DFT results

compound & symmetry & case & method & remark & result \\
\hline
V2Fe3Pt3 & Pmmm & neutral Pt-on-V antisite, 32-atom cell & DFT-PBEsol & doubtful & density of states within about 0.4 eV of the Fermi level 0.809 states/eV per atom; spin polarisation near the Fermi level -49.33 %; net spin moment of the cell 18.56 μB; largest spin moment on one atom 2.693 μB \\
ZrNb₂MoN₄ & P3m1 & (112̄0) slab, film 4.5 angstroms in thickness & DFT (r2SCAN) & - & mean distance to the nearest neighbour 2.030 Å; distance between the film's outermost nuclei 3.037 Å; shortest distance between two atoms 1.973 Å \\
Pb3CdSSe3 & Cm & - & DFT-PBEsol & - & transverse speed of sound in a polycrystal 1.729 km/s; elastic Debye temperature 194.2 K \\
Sc₂TiB₆ & P6/mmm & - & DFT-PBEsol & - & elastic constant C33 407.9 GPa; elastic constant C44 223.6 GPa; Poisson's ratio (Hill average) 0.115; longitudinal speed of sound in a polycrystal 11.40 km/s; transverse speed of sound in a polycrystal 7.521 km/s; elastic Debye temperature 1165 K \\
Fe2P-type Pt₂Ge & - & Pd on the Pt site (10-fold site), with 8.33% palladium & DFT-PBEsol & - & lattice constant a 6.767 Å; lattice constant c 3.449 Å; mean distance from the doped site to its 10 nearest neighbours 2.715 Å; change in volume per atom -0.412 % \\
CoCu & P4/nmm & (100) slab, film 7.1 angstroms in thickness & DFT-PBEsol & - & density of states within about 0.2 eV of the Fermi level 0.879 states/eV per atom; spin polarisation near the Fermi level -66.30 %; largest spin moment on one atom 1.747 μB \\
YPdNiIn & F4̄3m & (110) slab, film 9.3 angstroms in thickness & optB86b-vdW & doubtful: it includes the strain energy of another functional's geometry & surface energy 1.27 J/m2 \\
H2MnP2O7 & C2/c & - & HISS & - & calculated widest gap near the Fermi level 6.801 eV; calculated gap between filled and empty levels 6.801 eV; largest spin moment on one atom 4.428 μB \\